Simulation summary

RbPuSn2F8 (P2/m) by r2SCAN+rVV10 → electrons per atom (filled shells, Rb 4p) 6.0, band centre from the valence band top (filled shells, Rb 4p) -10.86 eV, electrons per atom (filled shells, Pu 6d) 1.0, band centre from the valence band top (filled shells, Pu 6d) -6.46 eV, electrons per atom (filled shells, Pu 5f) 5.2, band centre from the valence band top (filled shells, Pu 5f) -0.40 eV